Calculated properties

At the DFT-PBEsol level, tetragonal YScN2 (space group #123) shows an a of 3.314 Å, a lattice parameter c of 4.673 Å, a volumetric mass density of 5.238 g/cm³ and an average nearest-neighbor distance of 2.337 Å.